Computed values

We ran DFT (r2SCAN) on Ba6Y2Al4O15 (P2/c) and found that its electron effective mass along the a axis is 0.46 m0, its electron effective mass along [010] is 0.77 m0 and its electron effective mass along c is 1.1 m0. We ran r²SCAN+rVV10 on C₆H₁₄N₄O₈S₂ (#9) and found that its me* at 10° from c is 16 m0, its electron effective mass along [010] is 26 m0 and its electron mass in a direction 10° away from the perpendicular to the b–c plane is 28 m0. When K3Er(SO4)3 (Pc) is calculated with DFT (r2SCAN), the electron mass in a direction 6° away from the perpendicular to the b–c plane is 0.62 m0, the me* at 6° from c is 0.64 m0 and the electron effective mass along [010] is 0.77 m0. We ran DFT (r2SCAN) on CaMn₂P₂ (#164) and found that its in-plane (ab) electron effective mass is 0.57 m0 and its electron effective mass along c is 6.1 m0. When CuPd₂F₆ (#136) is calculated with DFT (r2SCAN), the in-plane (ab) electron effective mass is 2.5 m0 and the electron effective mass along c is 21 m0. We ran r²SCAN+rVV10 on CuAlCl5 (C2/c) and found that its electron mass in a direction 8° away from the perpendicular to the b–c plane is 1.3 m0 and its me* at 8° from c is 3.1 m0. When NaTlMoCl₆ (#163) is calculated with r²SCAN+U+rVV10, the in-plane (ab) electron effective mass is 4.7 m0. We ran r²SCAN+U+rVV10 on NiPdCl₆ (#163) and found that its in-plane (ab) electron effective mass is 5.5 m0 and its electron effective mass along c is 3.6 m0. We ran DFT (r2SCAN) on Ba₂IrO₄ (#123) and found that its in-plane (ab) electron effective mass is 10 m0 and its electron effective mass along c is 15 m0. We ran r²SCAN+rVV10 on CsAuBrCl2 (I4/mmm) and found that its in-plane (ab) electron effective mass is 0.18 m0. When AgHgF₄ (#140) is calculated with DFT (r2SCAN), the in-plane (ab) electron effective mass is 12 m0 and the electron effective mass along c is 21 m0. We ran r²SCAN+rVV10 on CrVSe₄ (#187) and found that its in-plane (ab) electron effective mass is 1.1 m0 and its electron effective mass along c is 9.1 m0. When NaV₂O₆H (#15) is calculated with DFT (r2SCAN), the me* at 3° from c is 2.1 m0, the electron effective mass along [010] is 4.8 m0 and the electron mass in a direction 3° away from the perpendicular to the b–c plane is 8.1 m0. When mullite-type Bi₂Fe₄O₉ is calculated with r²SCAN+U, the electron effective mass along [010] is 34 m0. We ran r²SCAN+rVV10 on C₁₅H₁₄N₂O₃ (#15) and found that its electron effective mass along an axis tilted 12 degrees from [10−1] is 1.4 m0, its electron effective mass along an axis tilted 18 degrees from [101] is 3.4 m0 and its electron effective mass along [010] is 7.7 m0. When LaBS₃ (#11) is calculated with DFT (r2SCAN), the electron effective mass along [010] is 0.59 m0, the electron effective mass along an axis tilted 16 degrees from [10−1] is 1.9 m0 and the conduction-band effective mass along the [101] axis is 2.6 m0. We ran DFT (r2SCAN) on Na₂LiNpS₄ (#10) and found that its electron effective mass along [010] is 3.4 m0 and its electron effective mass along an axis tilted 5 degrees from [101] is 14 m0. When Ba₃Ti₄Ta₄O₂₁ (#15) is calculated with DFT (r2SCAN), the electron effective mass along c is 0.63 m0, the electron effective mass along the a axis is 0.98 m0 and the electron effective mass along [010] is 0.98 m0. When NaCuZn₂Cl₆ (#15) is calculated with r²SCAN+rVV10, the me* (27° from c*) is 0.37 m0 and the me* perpendicular to that axis is 0.46 m0. When Ba₄SrMo₃O₁₂ (#71) is calculated with r²SCAN+U, the electron effective mass along [010] is 0.78 m0, the electron effective mass along the a axis is 0.82 m0 and the electron effective mass along c is 4.4 m0. When YInS₃ (#11) is calculated with r²SCAN+rVV10, the electron effective mass along [010] is 0.37 m0, the electron effective mass at 19° from the a axis is 0.91 m0 and the me* (19° from c*) is 2.1 m0. When LaPO4 (P6222) is calculated with DFT (r2SCAN), the electron effective mass along c is 27 m0. We ran DFT (r2SCAN) on Ca₂(O₂)F₅ (#65) and found that its electron effective mass along the a axis is 1.9 m0. When CsCuS₃ (#15) is calculated with r²SCAN+rVV10, the electron effective mass along an axis tilted 18 degrees from [101] is 0.58 m0, the electron effective mass along [010] is 0.73 m0 and the electron effective mass along an axis tilted 7 degrees from [10−1] is 3.2 m0.